the Σ3 (110)/(114)[1-10] asymmetric tilt grain boundary in fcc Cu
functional: r2SCAN
remark: this method missed its lab check
γ_GB: 0.475 J/m^2
V_xs/A: 0.12 angstrom

single N-for-O substitution in an amorphous oxide with cation composition In:Ga:Zn = 3:2:1, at an O site originally bonded to Ga at 1.88 Å, Ga at 1.89 Å, In at 2.25 Å, In at 2.29 Å
functional: DD-PBE0
remark: a learned potential made the glass; not checked against measurements, and a related check on crystals missed; a single hole may be bound too weakly; one site in one model
E_c − ε(0/+): 1.03 eV
E_c − ε(-/0): 1.38 eV
ε(0/+) − E_v: 2.21 eV
ε(-/0) − E_v: 1.86 eV

gas-phase dissociative ionization e⁻ + SnCl4(NCMe) → SnCl4 + MeCN⁺ + 2 e⁻, NCMe: acetonitrile
functional: ωB97M-V//ωB97X-D3(BJ)
remark: not checked against measurements
thermodynamic energy threshold E_thr at 0 K: 12.16 eV

2L WS2 (3R, AbA/BcB), at -4% biaxial strain, sites lettered from the bottom, anions in capitals
functional: HSE06 on r²SCAN+rVV10 geometries
remark: not checked against measurements
vacuum-aligned VBM at K (upper-side vacuum): -5.974 eV
share of the VBM partial charge density in layer 1 from the bottom: 0.00 %
share of the VBM partial charge density in layer 2 from the bottom: 100 %
E_C − E_vac,top at 0.51 of the Γ→K path: -3.802 eV
contribution of layer 1 from the bottom to the conduction band minimum: 55 %
contribution of layer 2 from the bottom to the conduction band minimum: 45 %